First-principles data

a single Bi adatom at a close-packed step of V(110) was studied in transition-state theory on r2SCAN+rVV10 with PBEsol's prefactor (remark: this method missed its lab check on barriers; the search for paths was incomplete; the adatom is metastable, as it's lower once it enters or rearranges the surface), where its rate per path of hopping on the terrace (25 °C) equals 5.3e+07 s⁻¹, its rate per path of hopping on the terrace (100 °C) equals 3.8e+08 s⁻¹, its rate per path of hopping on the terrace (250 °C) equals 3.5e+09 s⁻¹ and its rate per path of hopping on the terrace (400 °C) equals 1.2e+10 s⁻¹.
Within transition-state theory on RPBE with PBEsol's prefactor, one Mn adatom at the triangular-microfaceted B step of the Ru(0001) surface (remark: the same calculation in r2SCAN+rVV10 missed its lab check on barriers; only a scale, as the barrier is under 3 kT) is found to have a rate per path of hopping on the terrace (400 °C) of 1.6e+11 s⁻¹.
Within transition-state theory on PBEsol, an isolated Sn adatom at the A-type step (square microfacet) of Hf(0001) (remark: the same calculation in r2SCAN+rVV10 missed its lab check on barriers; only a scale, as the barrier is under 3 kT) is found to have a rate per path of hopping on the terrace (400 °C) of 1.2e+11 s⁻¹.
a single Rh adatom at an A step (with a square microfacet) of Ni(111) was studied in transition-state theory on RPBE (remark: the same calculation in r2SCAN+rVV10 missed its lab check on barriers; only a scale, as the barrier is under 3 kT), where its rate per path of hopping on the terrace (25 °C) equals 4.3e+11 s⁻¹, its rate per path of hopping on the terrace (100 °C) equals 5.8e+11 s⁻¹, its rate per path of hopping on the terrace (250 °C) equals 8.1e+11 s⁻¹ and its rate per path of hopping on the terrace (400 °C) equals 9.8e+11 s⁻¹.
Within transition-state theory on r2SCAN+rVV10 with PBEsol's prefactor, a single Pt adatom at an A step (with a square microfacet) of Rh(111) (remark: this method missed its lab check on barriers; the slab's magnetism may be an artefact) is found to have a rate per path of hopping on the terrace (25 °C) of 6.2e+08 s⁻¹, a rate per path of hopping on the terrace (100 °C) of 2.9e+09 s⁻¹, a rate per path of hopping on the terrace (250 °C) of 1.8e+10 s⁻¹ and a rate per path of hopping on the terrace (400 °C) of 4.7e+10 s⁻¹.
Within transition-state theory on RPBE with PBEsol's prefactor, an isolated Ir adatom at the A-type step (square microfacet) of Pd(111) (remark: the same calculation in r2SCAN+rVV10 missed its lab check on barriers; the adatom is metastable, as it's lower once it enters or rearranges the surface; functionals disagree on its spin; the slab's magnetism may be an artefact; only a scale, as the barrier is under 3 kT) is found to have a rate per path of hopping on the terrace (25 °C) of 2.9e+11 s⁻¹, a rate per path of hopping on the terrace (100 °C) of 4.3e+11 s⁻¹, a rate per path of hopping on the terrace (250 °C) of 6.9e+11 s⁻¹ and a rate per path of hopping on the terrace (400 °C) of 9e+11 s⁻¹.
Within transition-state theory on PBEsol, a single W adatom at a close-packed step of Nb(110) (remark: the same calculation in r2SCAN+rVV10 missed its lab check on barriers; the adatom is metastable, as it's lower once it enters or rearranges the surface) is found to have a rate per path of hopping on the terrace (25 °C) of 11000 s⁻¹, a rate per path of hopping on the terrace (100 °C) of 470000 s⁻¹, a rate per path of hopping on the terrace (250 °C) of 3.4e+07 s⁻¹ and a rate per path of hopping on the terrace (400 °C) of 3.6e+08 s⁻¹.
Within transition-state theory on RPBE with r2SCAN+rVV10's prefactor, a single Ir adatom at an A-type step on Ir(111) with 50% Al in the edge row, at every other site (remark: the same calculation in r2SCAN+rVV10 missed its lab check on barriers; the adatom is metastable, as it's lower once it enters or rearranges the surface; the added element's arrangement is assumed) is found to have a rate per path of hopping on the terrace (25 °C) of 1.6e+06 s⁻¹, a rate per path of hopping on the terrace (100 °C) of 2.8e+07 s⁻¹, a rate per path of hopping on the terrace (250 °C) of 7.4e+08 s⁻¹ and a rate per path of hopping on the terrace (400 °C) of 4.5e+09 s⁻¹.
an isolated In adatom at the A-type step (square microfacet) of Ag(111) was studied in transition-state theory on PBEsol with r2SCAN+rVV10's prefactor (remark: the same calculation in r2SCAN+rVV10 missed its lab check on barriers; only a scale, as the barrier is under 3 kT), where its rate per path of hopping on the terrace (25 °C) equals 1.4e+11 s⁻¹, its rate per path of hopping on the terrace (100 °C) equals 2e+11 s⁻¹, its rate per path of hopping on the terrace (250 °C) equals 3.1e+11 s⁻¹ and its rate per path of hopping on the terrace (400 °C) equals 4e+11 s⁻¹.
an isolated Fe adatom at the A-type step (square microfacet) of Os(0001) was studied in transition-state theory on RPBE with r2SCAN+rVV10's prefactor (remark: the same calculation in r2SCAN+rVV10 missed its lab check on barriers), where its rate per path of hopping on the terrace (25 °C) equals 2.9e+07 s⁻¹, its rate per path of hopping on the terrace (100 °C) equals 2.9e+08 s⁻¹, its rate per path of hopping on the terrace (250 °C) equals 4.1e+09 s⁻¹ and its rate per path of hopping on the terrace (400 °C) equals 1.8e+10 s⁻¹.
a single Ni adatom at a close-packed step of Ta(110) was studied in transition-state theory on RPBE with PBEsol's prefactor (remark: the same calculation in r2SCAN+rVV10 missed its lab check on barriers), where its rate per path of hopping on the terrace (25 °C) equals 15000 s⁻¹, its rate per path of hopping on the terrace (100 °C) equals 620000 s⁻¹, its rate per path of hopping on the terrace (250 °C) equals 4.4e+07 s⁻¹ and its rate per path of hopping on the terrace (400 °C) equals 4.6e+08 s⁻¹.
a single Au adatom at a close-packed step of Pt(100) was studied in transition-state theory on r2SCAN+rVV10 (remark: this method missed its lab check on barriers; the program warned about an electronic state), where its rate per path of hopping on the terrace (25 °C) equals 24 s⁻¹, its rate per path of hopping on the terrace (100 °C) equals 3700 s⁻¹, its rate per path of hopping on the terrace (250 °C) equals 1.2e+06 s⁻¹ and its rate per path of hopping on the terrace (400 °C) equals 2.9e+07 s⁻¹.